DFT results

The (111) surface of MnCoIrSi [F-43m] was studied in DFT-r2SCAN, where its surface energy equals 2.28 J/m².
Within DFT-r2SCAN, GaLaS5Sr2 [Pna2_1] is found to have a volume of 24.6 Å³ per atom.
Within DFT-r2SCAN, F3K3O4Tc2 [I4/mmm] is found to have a largest atomic moment of 1.35 μB, a magnetisation of 0.00 T and a lead of parallel spins over the best other order of -244 meV per magnetic atom.
Measurements on BaMoO4 (I41/a) find a formation enthalpy of -1507.5 kJ/mol, or -2.604 eV/atom (298 K). Within DFT-r2SCAN, scheelite-type barium molybdate is found to have a formation energy of -2.76 eV per atom.